Simulation summary

Formula  Symmetry  Case  Theory  Remark  Lowest empty surface level below the bottom of the conduction band [eV]  Mean of the two principal surface stresses (tension positive) [N/m]
monoclinic SrNi₂(PO₄)₂·2H₂O (001) surface  C2/m  terminated by a half-occupied layer of Ni, with OH beneath  r2SCAN+U  -  0.79  -0.2
monoclinic PdTe₂O₅ (11-2) surface  C2/c  O-terminated, with O and O beneath  r2SCAN+rVV10  -  0.22  1.0
Ir2S3  Pbcn  (100) surface, ending in S over Ir  DFT-r2SCAN  -  0.25  0.1
rhombohedral FeAuF₆ (11-20) surface  R-3  F-terminated, with F and F beneath  r2SCAN+U  -  0.28  0.5
monoclinic NaNd₂IrO₆ (11-3) surface  P2₁/c  O-terminated, with 2 O beneath  DFT-r2SCAN  4f levels left out  0.10  0.2
brownmillerite-type Sr₂Fe₂O₅ (110) surface  Ima2  terminated by a half-occupied layer of Fe, with SrO beneath  r2SCAN+U  -  1.19  -0.2
wilhelmkleinite (ZnFe₂(AsO₄)₂(OH)₂)  -  (001) facet, O-terminated, with a half-occupied layer of Fe₂O₂ and AsO beneath  r2SCAN+U  -  0.42  1.7
monoclinic Ca₅Si₂N₆ (11-2) surface  C2/m  Ca-terminated, with Ca₂N₂ beneath  DFT-r2SCAN  -  1.26  1.3